{"formula": "a-SiO2 (4.1 OH/nm²)", "case": "reaction O-H* + CoCp(CO)2 → O-Co(CO)2* + CpH (CoCp(CO)2 = dicarbonyl(cyclopentadienyl)cobalt) at a full inhibitor layer of (dimethylamino)trimethylsilane (bound by SiMe3(NMe2) + H* → SiC3H9* + C2H7N; 2.8 per nm²), less one molecule per cell,, 1.45 nm² supercell, gas pressure 10 Pa", "xc": "transition-state theory on rev-vdW-DF2//r²SCAN+rVV10", "remark": "not checked against measurements; one patch of a glass that a learned potential made; the slab has a lower form; with estimated vibrations", "common logarithm of the forward reaction rate coefficient (per second, from the adsorbed state) at 250 °C": -7.7}
{"formula": "a-HfO2 (6.7 OH/nm²)", "case": "reaction [C6H6N]* + LaCp3 → C5H5* + [C6H6N]La(C5H5)2 (LaCp3 = tris(cyclopentadienyl)lanthanum) at a full inhibitor layer of aniline (bound by aniline + OH* → C6H6N* + H2O; 4.2 per nm²), in-plane cell area 1.19 nm²", "xc": "optB88-vdW//r²SCAN+rVV10", "remark": "not checked against measurements; one patch of a glass that a learned potential made", "energy change of reaction from isolated reactants to adsorbed products [eV]": 0.17, "ΔE_r for non-interacting reactants going to non-interacting products [eV]": 1.86}